crystal	case	method	remark	ΔRA relative to the clean boundary [fΩ m²]	area-normalized resistance [fΩ m²]	⟨R⟩, average electron reflection probability [%]	conductance per area from the Landauer formula [×10¹⁵ S/m²]
Zn at the Σ5 (310)[001] symmetric tilt grain boundary of Cu (fcc)	substitutional at Cu site, 2.47 solute atoms/nm²	LAK + Landauer transport	the same calculation in r2SCAN missed its lab check on pure metals' clean boundaries; may not be converged	-0.024	0.133	13.2	0.9909
C at the Σ13 (510)[001] symmetric tilt grain boundary in bcc Mo	interstitial, 3.95 solute atoms per nm²	r2SCAN + Landauer transport	this method missed its lab check on pure metals' clean boundaries; may not be converged	0.296	0.884	52.2	0.5905
W at the (21-31) twin boundary in hcp Ru	substituting for Ru, 3.21 solute atoms per nm²	PBEsol + Landauer transport	the same calculation in r2SCAN missed its lab check on pure metals' clean boundaries; may not be converged	0.072	0.839	55.8	0.6654